Computed values

At the r2SCAN shifted to the HSE06 gap level, tetragonal tin difluoride shows a refractive index at long wavelengths of 1.80, an electronic permittivity of 3.26, a refractive index at 589 nm of 1.86, a birefringence at long wavelengths of 0.028, a birefringence at 589 nm of 0.035 and a Abbe number of 21.
According to DFT-r2SCAN, Cr5Te6Se2 (C2/m) has an energy of formation of -0.51 eV per atom.
According to DFT-r2SCAN, ordered Hf₁.₅Zr₀.₅C (R3̄m) has an elastic constant (C11) of 298 GPa, an elastic constant (C12) of 70.8 GPa, an elastic constant (C13) of 65.1 GPa, an elastic constant (C33) of 243 GPa, an elastic constant (C44) of 39.3 GPa and an elastic constant (C14) of 29.7 GPa.
At the r2SCAN+U+rVV10 shifted to the HSE06 gap level, HfVI₆ (P3̄1m) shows a refractive index at 589 nm (across c) of 2.36 and a refractive index at 589 nm (along c) of 2.77.